| compound | symmetry | method | theoretical VBM–CBM gap [eV] |
|---|---|---|---|
| orthorhombic Ag₅MgSc₆ | No. 71 | r2SCAN | 0.00 |
| trigonal ScRaAtO₆ | No. 149 | HSE06 | 2.61 |